We ran PBEsol ΔSCF on HSE06 geometries on an In atom (bonded to 4 O at 2.02 to 2.34 Å and 1 N at 2.17 Å; bonded to the added N; 2.2 Å into the amorphous In2O3 from the interface) at an O vacancy with 2 N in place of 2 O beside it (charge +3; spin moment 1 μB; 1.0 Å into the amorphous In2O3 from the interface) in a stack of a-HfO2 on a-In2O3 (remark: atoms' shifts narrowly missed their lab check; one small model of the interface; includes a wider rearrangement of the stack; an unsure alignment; atoms move off their sites; the defect has rebonded away from its first site) and found that its initial-state part of ΔEB(In 3d) w.r.t. the mean EB of interior sites in amorphous In2O3 with the defect absent is 0.41 eV and its final-state contribution to the In 3d core-level shift relative to the mean line inside defect-free amorphous In2O3 is -0.32 eV.